Formula; Space group; System; Functional; Remark; Result
methylated silica glass (SiCOH) with three Si atoms for every two methyl groups (simulation cell Si27C18O45H54); -; one Ne atom, at one cell's lowest site, centred 2.25 Å from the nearest atom of the undisturbed glass, closest contact Ne to H 2.54 Å; r2SCAN+rVV10; "not checked against measurements; the glass is a bond-switching model"; "E_sol (vs. free gas, < 0 if bound) -0.15 eV; zero-point energy (ZPE) contribution to the energy of solution 0.01 eV"
an extra Al atom in amorphous SiBCN with 8% H; -; charge +3, Fermi level at mid-gap, mean over cells' lowest sites; r²SCAN; "not checked against measurements; the glass is a bond-switching model; the guest binds to a flaw of the glass in some cells; the glass settled further in some cells"; "incorporation energy with respect to bulk Al 0.36 eV; solution energy with a gas-phase Al atom as reference -3.22 eV"
nickel monoaluminide; Pm-3m; interstitial P, most stable site, P taken from PH3 with release of H2; PBEsol on rescaled r2SCAN geometries; not checked against measurements; "dissolution energy neglecting zero-point vibrations 3.77 eV; E_sol incl. r2SCAN ZPE 3.61 eV"
Na atom inserted into amorphous Nb2O5; -; charge +1, Fermi level at mid-gap, mean over cells' lowest sites; PBEsol on r2SCAN geometries; "not checked against measurements; a learned potential made the glass"; "incorporation energy with respect to bulk Na -3.20 eV; solution energy with a gas-phase Na atom as reference -4.35 eV"
excess Ba atom dissolved in fluorosilicate glass (SiOF) at 7% F; -; charge +2, Fermi level at mid-gap, mean over cells' lowest sites; r²SCAN; "not checked against measurements; the glass is a bond-switching model"; "incorporation energy with respect to bulk Ba -2.84 eV; solution energy with a gas-phase Ba atom as reference -4.86 eV"
amorphous Si2N2O; -; one He atom, at one cell's lowest site, centred 2.76 Å from the nearest atom of the undisturbed glass, closest contact He to N 2.78 Å; rev-vdW-DF2 on r2SCAN+rVV10 geometries; "not checked against measurements; a learned potential made the glass"; E_sol (vs. free gas, < 0 if bound) 0.01 eV
WSi2; I4/mmm; interstitial Ti; r²SCAN; "not checked against measurements; may not be converged with the cell's size"; E_sol(Ti) vs. bulk Ti 6.62 eV
silicon oxycarbide (amorphous, 9 at% C, 0 at% H, model formula Si42C10O64); -; one Ne atom, at one cell's lowest site, centred 3 Å from the nearest atom of the undisturbed glass, closest contact Ne to O 3.01 Å; r2SCAN on r2SCAN+rVV10 geometries; "not checked against measurements; the glass is a bond-switching model"; E_sol (vs. free gas, < 0 if bound) -0.06 eV
Na atom inserted into amorphous SrTiO3; -; charge +1, Fermi level at mid-gap, mean over cells' lowest sites; r2SCAN+rVV10 on r2SCAN geometries; "not checked against measurements; a learned potential made the glass"; "incorporation energy with respect to bulk Na -2.02 eV; solution energy with a gas-phase Na atom as reference -3.16 eV"
osmium; P63/mmc; interstitial O, most stable site, O next to 4 Os, O taken from O2 gas; r²SCAN; this method missed its lab check on heats of solution; "dissolution energy neglecting zero-point vibrations 2.54 eV; ZPE-corrected solution energy 2.62 eV"
PtAl2; Fm-3m; F trapped at a vacancy of Al, F next to 2 Al, one Pt atom moved from its own site to a site of Al, including the vacancy's formation, F taken from HF with release of H2, removed Al referred to the pure element; r2SCAN+rVV10 on rescaled r2SCAN geometries; not checked against measurements; "dissolution energy neglecting zero-point vibrations 2.42 eV; E_sol incl. r2SCAN ZPE 2.35 eV"
tungsten mononitride; Pm-3m; Zn dopant on a W site; r²SCAN; not checked against measurements; E_sol(Zn), μ_Zn = E_bulk(Zn), μ_W = E_bulk(W) 2.70 eV